r2SCAN ΔSCF on r2SCAN+rVV10 geometries predicts that a Si atom (in SiH3; bonded to 3 H, and to O of the surface) of reacted Si2H6 (split into SiH3 (on O) and SiH3 (on La)) on adsorbate-free hexagonal La₂O₃(0001) (at a coverage of 0.83/nm²) (remark: not checked against measurements; other products may be lower) has an initial-state Si 2p3/2 CLS vs. Si with 3 H and one Si as nearest neighbors in Si₂H₆ vapor of 0.21 eV.